Formula & Symmetry & Functional & Remark & Result \\
\hline
HfTaNi$_{6}$ & #187 & HSE06 & - & mean atomic volume 12 Å³ per atom \\
MgAu$_{5}$As & #123 & r2SCAN & doubtful & density of states N(E) averaged over approximately E$_{F}$ ± 0.2 eV 0.298 states/eV per atom \\